Calculated properties

Crystal & Space group & Case & experiment & Method & Result \\
\hline
Be2SnGeP4 & I-42m & - & - & Boltzmann equation in r2SCAN & fraction of the phonon thermal conductivity carried by interband tunneling at 300 K (r2SCAN BTE) 0.26 %; anisotropy factor κ$_{lat}$(max)/κ$_{lat}$(min) at T = 300 K from the BTE with the r2SCAN meta-GGA 1.63; minimum principal component of κ$_{ph}$(300 K) from the BTE at the r²SCAN level 29.62 W m-1 K-1; r2SCAN Boltzmann-equation mean phonon linewidth relative to frequency at 300 K 0.31 %; mean phonon thermal conductivity at 300 K calculated with the r2SCAN functional 42.0 W m-1 K-1 \\
rhombohedral HHfN & No. 166 & - & - & HSE06 & calculated band gap 2.21 eV \\
monoclinic As$_{4}$S$_{3}$ & No. 11 & - & As4S3 (dimorphite (II), Pnma): density = 3.58 g/cm³ (natural mineral) & r2SCAN+rVV10 & crystal density 3.53 g/cm3; ΔE vs. competing phases 22 meV atom⁻¹; cohesive energy 3.19 eV atom⁻¹ \\
triclinic Cs$_{4}$SSe$_{3}$Te$_{2}$ & No. 1 & (110)-oriented surface & - & r2SCAN+rVV10 & surface energy per unit area 0.34 J m-2 \\
rhombohedral AlCo$_{4}$Mn$_{2}$Sn & No. 166 & (01$\bar{1}$5)-oriented surface & - & r2SCAN & work function 4.42 eV \\
orthorhombic AlO$_{4}$Sb & No. 35 & gap: G0W0, wavelength: 589, thickness: 500 & - & r2SCAN with independent particles and G0W0's gap, at long wavelengths & independent-particle refractive index in the long-wavelength limit 1.83; zero-frequency birefringence at the independent-particle level 0.080 \\
trigonal Ge$_{4}$O$_{9}$Sr & No. 150 & - & - & r2SCAN & r2SCAN BTE mean free path Λ$_{50}$ at 50% thermal conductivity accumulation at 300 K 4.3 nm; four-phonon contribution to the total scattering rate of heat-carrying phonons at 300 K (BTE, r2SCAN) 11.8 % \\
cubic CCuF$_{6}$OTa & No. 198 & - & - & r2SCAN+U+rVV10 & enthalpy of formation -2.50 eV atom⁻¹ \\
cubic Ga$_{3}$Ge$_{4}$Rh$_{3}$ & No. 229 & - & - & r2SCAN & enthalpy of formation -0.45 eV atom⁻¹ \\
ZrTeSe & P3m1 & - & - & r2SCAN+D4 & solar absorptivity of a planar surface 59 %; plasmonic quality factor −ε$_{1}$/ε$_{2}$ at 633 nm 0.22; reflectance R at λ = 633 nm 52 %; variation of reflectance R with polarisation at 633 nm 30 points \\
cubic ordered Hf$_{0.5}$Zr$_{0.5}$Ru & No. 225 & spin-orbit: if heavy & - & the Boltzmann equation for a metal (r2SCAN, scaled by Ziman's formula, with PBEsol's spin-orbit correction) & ρ$_{ph}$(77 K) from Ziman's resistivity formula 0.84 uOhm cm \\
monoclinic ordered CdSb$_{0.25}$P$_{0.75}$ & No. 7 & (111)-oriented surface & - & r2SCAN+rVV10 & surface energy per unit area 0.66 J m-2 \\